Calculated properties

crystal & space group & theory & result \\
\hline
BaMnS3 & Pnma & r2SCAN meta-GGA & mean local plus induced spin moment per Mn atom 2.9 Bohr magnetons \\
ScMoAl & Amm2 & r2SCAN meta-GGA & Drude plasma energy ħΩ_p 2.59 eV; r.m.s. Fermi speed 2.60 ×10⁵ m/s; ρλ 21.9 ×10⁻¹⁶ Ω m²; lowest plasma frequency ω_p 1.63 eV; max. plasma freq. 3.07 eV; figure of merit ρλ along the optimal transport axis 15.5 ×10⁻¹⁶ Ω m² \\